Simulation summary

We ran r2SCAN+D3(BJ) on HgIn2Te3Se (space group Cm) and found that its directional harmonic mean hole mass ⟨1/mh*⟩⁻¹ is 0.486 mₑ and its energy relative to the composition-weighted average of HgIn₂Se₄ and HgIn₂Te₄ in their P4̄2m forms is 7.445 meV atom⁻¹.
When Ca₂PtO₄ (space group Cmmm) is calculated with HSE (remark: doubtful), the directional harmonic mean hole mass ⟨1/mh*⟩⁻¹ is 1.697 mₑ.
When MgHgSn₂P₄ (space group I4̄) is calculated with DFT-LDA, the directional harmonic mean hole mass ⟨1/mh*⟩⁻¹ is 0.176 mₑ.
When Ca₄SiGe (space group R3̄m) is calculated with HLE17 (remark: doubtful), the directional harmonic mean hole mass ⟨1/mh*⟩⁻¹ is 0.832 mₑ.